{"formula": "hexagonal Ga2Ra", "sg": "P6/mmm", "xc": "r2SCAN", "mean atomic volume [Å^3/atom]": 30.6}
{"formula": "Sr2Cu3InSn4", "sg": "P-4m2", "xc": "r2SCAN", "elastic shear modulus [GPa]": 26.1, "Young modulus [GPa]": 68.4, "Poisson coefficient": 0.31, "ρ_calc [g cm⁻³]": 6.74, "hydrostatic bulk modulus [GPa]": 60.0, "universal anisotropy index A^U": 0.10}